Ti3P (I-4): calculated and measured properties

Lattice constant c: experiment: 5.017 Å (Fe3P type) | calculated: GGA-PBEsol 4.898 Å